DFT results

The band of the symmetric Ge-H stretch of GeH3 bonded to Si (one mode per cell) at the reacting site after the step Ge2H6(g) → GeH3* + GeH3* (at the two atoms of one dimer (bare Si and bare Ge)) on Si(001)-(2×1) slab with the remaining surface sites passivated by hydrogen (supercell cross-section 2.4 nm²) was studied in rev-vdW-DF2 (remark: not checked against measurements; the product may have lower forms), where its infrared intensity (per cell, field normal to the surface) equals 6.8 km/mol.
Within PBEsol, the band of the O-H stretch of weakly hydrogen-bonded OH bonded to Si (the lower in wavenumber of 2 such; one mode per cell) at the reacting site before the step O-H* + InMe3 → O-InMe2* + CH4 on alpha-cristobalite SiO₂ (101) surface carrying 4.9 × 10¹⁴ single silanols/cm² (supercell cross-section 1.6 nm²) (remark: not checked against measurements; rough, from few k-points) is found to have an infrared intensity (per cell, summed over both in-plane directions) of 540 km/mol.